We ran rVV10 on In2BiSbS2 (space group #8) and found that its me* is 0.12 m_e. We ran WC on MgGeF6 (space group #225) and found that its me* is 0.65 m_e. We ran DFT (PBEsol) on BaCa3H4N4 (space group #107) and found that its me* is 0.32 m_e. We ran DFT-LDA on CsNaGe2H6 (space group #6) and found that its me* is 0.52 m_e. When Pb6S5Se (space group #164) is calculated with HSE06 hybrid DFT (remark: doubtful), the me* is 0.16 m_e. When cesium potassium hydride (CsK4H5) (space group #12) is calculated with TASK, the me* is 0.77 m_e. When Al7As2Sb5 (space group #160) is calculated with rVV10, the me* is 0.09 m_e. When magnesium indium aluminum oxide (MgInAlO4) (space group #160) is calculated with vdW-DF-cx, the me* is 0.31 m_e.